Au2In2BiSb [P-4m2, #115], +3% biaxial strain in the (001) plane, other dimensions held
functional: DFT-HSE06
remark: without LO-TO splitting
highest optical phonon frequency at Γ: 114 cm⁻¹

K2ScSbTe3S [Pm], +1.2% uniaxial strain along [001]
functional: DFT-r2SCAN
cell volume per atom: 32.3 Å³/atom